With r²SCAN+rVV10, we obtain for a surface O atom (bonded to 2 Si, and to Ti of the adsorbate; 0.8 Å below the adsorbate-free surface's top heavy atom) beside intact adsorbed Ti(OMe)4 on amorphous SiO2 with 4.1 OH groups/nm² (coverage 0.69 per nm²) (remark: one small patch, and a learned potential made the glass; the surface is metastable, as it has a lower form) a shortest bond length O-Si of 1.63 Å, a longest bond length O-Si of 1.93 Å and a bond length O-Ti (to the adsorbate) of 2.02 Å.